DFT results

| crystal | symmetry | functional | ΔH_mix relative to MgZnHg2Te4 (I-42m) and MgZnSn2Te4 (I-42m) [meV per atom] |
|---|---|---|---|
| monoclinic MgZnSnHgTe4 | No. 5 | PBEsol | 11.52 |